Computed values

| Crystal | System | Method | Remark | Isotropic ¹⁷O hyperfine coupling [MHz] | Principal ¹⁷O hyperfine value (smallest in size) [MHz] | Principal ¹⁷O hyperfine value (middle in size) [MHz] | Principal ¹⁷O hyperfine value (largest in size) [MHz] |
|---|---|---|---|---|---|---|---|
| amorphous In-Ga-Zn-O (In:Ga:Zn = 5:1:6) | O atom (neighbours Ga at 1.92 Å (which has 5 O), Zn at 1.96 Å (4 O), In at 2.09 Å (4 O); 2.94 Å from the defect) at an O vacancy with one H 3.5 Å away (charge 0; as H on metal; the missing O was bonded to 3 In; the metals nearest to the vacant site are In at 2.0 Å, In at 2.3 Å, In at 2.5 Å, In at 2.8 Å and Zn at 3.4 Å) | HSE06 on r2SCAN geometries | not checked against measurements; a learned potential made the glass; it may ionize in a larger cell; this form is never the stable one in HSE06 | -31.1 | -21.9 | -22.4 | -49.0 |
| amorphous InGaZnO4 of low density (4.75 g/cm³) | O atom (neighbours Ga at 1.82 Å (which has 4 O), Zn at 1.94 Å (4 O), In at 2.16 Å (3 O); 3.03 Å from the defect) at an O vacancy (charge +1; the missing O was bonded to 2 In and 1 Zn; nearest metals In at 2.1 Å, Zn at 2.4 Å, Zn at 2.8 Å, Zn at 3.7 Å and Ga at 4.0 Å) | HSE06 on r2SCAN geometries | not checked against measurements; a learned potential made the glass; this form is never the stable one in HSE06 | -93.0 | -79.0 | -80.0 | -118 |
| amorphous In-Ga-Zn-O (In:Ga:Zn = 2:3:1) | O atom (neighbours Ga at 1.86 Å (which has 4 O), Ga at 1.87 Å (3 O), In at 2.35 Å (5 O); 3.45 Å from the defect) at an O vacancy holding one H (charge 0; as H on metal; the missing O was bonded to 3 In; nearest metals In at 2.0 Å, In at 2.1 Å, Ga at 2.4 Å, In at 2.6 Å and Ga at 3.1 Å) | LAK on r2SCAN geometries | not checked against measurements; a learned potential made the glass; it may ionize in a larger cell; this form is never the stable one in HSE06 | -54.1 | -36.8 | -37.4 | -88.1 |
| amorphous Ga2O3 | O atom (neighbours Ga at 1.82 Å (which has 4 O), Ga at 1.85 Å (3 O), Ga at 2.18 Å (5 O); 2.17 Å from the defect) at an O vacancy with one H 3.4 Å away (charge 0; as H on metal; the missing O was bonded to 3 Ga; the metals nearest to the vacant site are Ga at 2.2 Å, Ga at 2.4 Å, Ga at 2.6 Å, Ga at 3.1 Å and Ga at 3.3 Å) | LAK on r2SCAN geometries | not checked against measurements; a learned potential made the glass; this form is never the stable one in HSE06 | -49.4 | -38.4 | -39.5 | -70.2 |